Ti6PdPt (Pm-3, no. 200), +2.25% biaxial strain in the (110) plane, other dimensions held
functional: GGA-PBEsol
remark: without LO-TO splitting
highest optical phonon frequency at Γ: 285 cm-1

BaMgPd2Cd2 (P-3m1, no. 164), on the lattice of BaMgPd2Zn2
functional: r²SCAN
remark: without LO-TO splitting
highest optical phonon frequency at Γ: 250 cm-1

LiCo2Si (Fm-3m, no. 225)
functional: MACE-MPA-0 (machine-learned potential)
remark: without LO-TO splitting
highest optical phonon frequency at Γ: 467 cm-1

ScNaTe2 (R3m, no. 160)
functional: GGA-PBEsol
remark: without LO-TO splitting
highest optical phonon frequency at Γ: 251 cm-1

AgAl6 (C2/m, no. 12)
functional: HSE
remark: without LO-TO splitting
highest optical phonon frequency at Γ: 319 cm-1

Au2AgSn2 (P3m1, no. 156)
functional: GGA-PBEsol
remark: without LO-TO splitting
highest optical phonon frequency at Γ: 135 cm-1

MoN2 (P63/mmc, no. 194), at 20 GPa
functional: r²SCAN
remark: without LO-TO splitting
highest optical phonon frequency at Γ: 1226 cm-1

CdIr2Sn2 (P-3m1)
functional: GGA-PBEsol
remark: without LO-TO splitting
highest optical phonon frequency at Γ: 193 cm-1

Sr2InO3F (P4/nmm, no. 129)
functional: SevenNet-0 (machine-learned potential)
remark: without LO-TO splitting
highest optical phonon frequency at Γ: 608 cm-1

HfTi2O (Cmmm, no. 65)
functional: GGA-PBEsol
remark: without LO-TO splitting
highest optical phonon frequency at Γ: 554 cm-1

ordered PbHf0.5Zr0.5O3 (P1, no. 1), at 3 GPa
functional: r²SCAN
remark: without LO-TO splitting
highest optical phonon frequency at Γ: 799 cm-1

Zn3Pb3Se5Te (P3m1), on the lattice of Zn3Hg3Se5Te
functional: PET-OMAD-S (machine-learned potential)
remark: without LO-TO splitting
highest optical phonon frequency at Γ: 233 cm-1

TiNiB (Cmcm, no. 63)
functional: GGA-PBEsol
remark: without LO-TO splitting
highest optical phonon frequency at Γ: 849 cm-1

La2Rh4NiPdB2 (I4/mmm, no. 139), +3% uniaxial strain along [001], other dimensions held
functional: GGA-PBEsol
remark: without LO-TO splitting
highest optical phonon frequency at Γ: 606 cm-1

BaPdO3 (P63mc, no. 186), +2.4% uniaxial strain along [11-20], other dimensions held
functional: GGA-PBEsol
remark: without LO-TO splitting
highest optical phonon frequency at Γ: 597 cm-1

CuIn (P63/mmc, no. 194), -3% uniaxial strain along [1-100]
functional: LDA
remark: doubtful: the k-mesh, or the interpolation on it, may be too coarse; without LO-TO splitting
highest optical phonon frequency at Γ: 260 cm-1

MgRuGe2O6 (C2/m, no. 12)
functional: r²SCAN
remark: without LO-TO splitting
highest optical phonon frequency at Γ: 778 cm-1

ZrSiCSn (P3m1, no. 156)
functional: HISS
remark: without LO-TO splitting
highest optical phonon frequency at Γ: 895 cm-1

SrCuAs (P63/mmc, no. 194)
functional: GGA-PBEsol
remark: without LO-TO splitting
highest optical phonon frequency at Γ: 210 cm-1

BaSrB2Se5 (P1, no. 1)
functional: GGA-PBEsol
remark: without LO-TO splitting
highest optical phonon frequency at Γ: 798 cm-1

Rb3CuI2 (Immm, no. 71), on the lattice of Rb3AuI2
functional: HSE
remark: without LO-TO splitting
highest optical phonon frequency at Γ: 77 cm-1

AlB3P2Sb2 (Cmm2, no. 35)
functional: r²SCAN
remark: without LO-TO splitting
highest optical phonon frequency at Γ: 632 cm-1

LaLuCu2O2Se2 (P4mm), +2% biaxial strain in the (100) plane, other dimensions held
functional: r2SCAN+D4
remark: without LO-TO splitting
highest optical phonon frequency at Γ: 485 cm-1

Ca8AgPd3 (P422)
functional: GGA-PBEsol
remark: without LO-TO splitting
highest optical phonon frequency at Γ: 210 cm-1

Zr2NbSi2 (P4/mbm)
functional: GGA-PBEsol
remark: without LO-TO splitting
highest optical phonon frequency at Γ: 441 cm-1

KAg2SbSe4 (I-42m, no. 121)
functional: r²SCAN
remark: without LO-TO splitting
highest optical phonon frequency at Γ: 248 cm-1

ordered Sc3Al0.5Ga0.5Si2 (C2/m, no. 12), +0.8% biaxial strain in the (001) plane
functional: GGA-PBEsol
remark: without LO-TO splitting
highest optical phonon frequency at Γ: 389 cm-1

Al3InSe4 (Pm-3m)
functional: r²SCAN
remark: without LO-TO splitting
highest optical phonon frequency at Γ: 180 cm-1

NiAs-type PtSn (P63/mmc)
functional: GGA-PBEsol
remark: without LO-TO splitting
highest optical phonon frequency at Γ: 191 cm-1

Ce2Ru2Zn (Immm, no. 71)
functional: MACE-MPA-0 (machine-learned potential)
remark: without LO-TO splitting
highest optical phonon frequency at Γ: 229 cm-1

YSc2In2N5 (Cm, no. 8), +4.5% biaxial strain in the (001) plane
functional: r²SCAN
remark: without LO-TO splitting
highest optical phonon frequency at Γ: 626 cm-1

ordered La2In2Se0.5S0.5 (C2/m, no. 12)
functional: SevenNet-l3i5 (machine-learned potential)
remark: without LO-TO splitting
highest optical phonon frequency at Γ: 182 cm-1